Simulation summary

Crystal	Space group	Case	Method	Remark	Result
CaCu2Sb2O4Se2	P-1	As replacing Se (As(Se)), 1 in 8	r²SCAN+D3(BJ)	doubtful	energy of substitution 1.01 eV
HfPtSe2Te2	-	neutral Pt-on-Hf antisite in a sheet, 36-atom cell, from the pure elements	GAM	doubtful: it includes the strain energy of another functional's geometry	E_form 1.28 eV
Fe3PtNi2	P4/mmm	-	DFT-LDA	-	net spin moment 1.63 Bohr magnetons per atom
(110)-oriented Co2Pt3 surface	I4/mmm	5.7 Å film	HSE06 hybrid DFT	-	computed E_gap 0.00 eV
Sc2Zr2O7	C2/m	(110) surface, 5.3 Å film	r²SCAN+rVV10	doubtful: it includes the strain energy of another functional's geometry	γ_surf 1.24 J/m^2
M-type yttrium orthotantalate	-	Ir replacing Y (Ir(Y)), 1 in 4	DFT (PBEsol)	-	computed HOMO-LUMO energy gap ΔEHL 1.521 eV
Sr2AuZn4Sn3	C222	Cd replacing Zn (Cd(Zn)) (site 2 of 3), 1 in 12	DFT (PBEsol)	-	electronic density of states near the Fermi level (within about 0.4 eV) 0.320 states/eV per atom
In7As5Sb2	I-4m2	Pb replacing In (Pb(In)) (site 4 of 4), 1 in 14	r2SCAN meta-GGA	-	lattice constant a 4.439 Å; c 43.84 Å; average distance from the dopant site to its 4 nearest neighbors 2.808 Å; volumetric strain based on volume per atom 1.649 %
(11-20)-oriented Pb5Se2Te3 surface	R-3m	8.9 Å film	MS1	-	electron affinity 3.67 eV
TiVCSi	Pmm2	neutral V vacancy (12-fold site), 32-atom cell	r2SCAN meta-GGA	doubtful: the average over energy may be far from the value at the Fermi level itself, and can even change the other way	electronic density of states near the Fermi level (within about 0.4 eV) 0.609 states/eV per atom
CdGa5Al5O16	Cm	Zn replacing Ga (Zn(Ga)) (site 3 of 4), 1 in 5	r2SCAN meta-GGA	-	lattice constant a 10.08 Å; b-axis lattice constant 5.873 Å; c 9.832 Å; average distance from the dopant site to its 6 nearest neighbors 2.074 Å; volumetric strain based on volume per atom 0.527 %
Hg3SSeTe	Imm2	neutral Se-on-Te antisite defect (Se(Te)), 30-atom cell, from the pure elements	PET-OMat-S (machine-learned potential)	-	E_form -0.11 eV
Pb2GeSe3	C2/m	-	PET-OMAD-S (machine-learned potential)	-	volume 26.1 A^3/atom
In5GaTe4Se2	P3m1	Pb replacing In (Pb(In)) (site 4 of 5), 1 in 15	r2SCAN meta-GGA	-	electronic density of states near the Fermi level (within about 0.4 eV) 0.401 states/eV per atom
AuCoS2	P2/c	-	MACE-MPA-0 (machine-learned potential)	without LO-TO splitting	highest-frequency Γ mode without LO–TO splitting 341 cm^-1
TiCuSb	I4/mmm	neutral Cu self-interstitial (Cu(i)), 30-atom cell, from the pure elements	BEEF-vdW	doubtful: it includes the strain energy of another functional's geometry	E_form 1.71 eV